Simulation summary

AgCdInSe₃(010) slab (space group Cm, monoclinic), 10.7 Å thick layer | PBEsol+D3(BJ) | electron affinity 4.57 eV
In2Ga2PSb3 (space group P3m1), (11-20) surface, 8.7 Å film | r2SCAN | electron affinity 3.82 eV